Compound & Space group & System & Theory & DOS within ~0.4 eV of EF [states/eV per atom] \\
\hline
Ca5Pt2 & P-1 & Sc substituting for Ca (10-fold site), 1 in 20 & r2SCAN meta-GGA & 0.574 \\